First-principles data

At the LAK on r2SCAN geometries level, a Zn atom (bonded to 4 O; 2.90 Å from the defect) at interstitial H (charge -1; as a hydroxyl; nearest metals Zn at 2.4 Å, Ga at 2.5 Å, Ga at 2.7 Å, Zn at 2.9 Å and Zn at 2.9 Å) in InGaZnO₄ in the amorphous phase (remark: such values missed their lab check; a learned potential made the glass; it may ionize in a larger cell; metals trap two of the electrons, and in HSE06 such forms are almost never as stable as charge +1) shows a ⁶⁷Zn quadrupolar coupling constant C_Q of 27.1 MHz.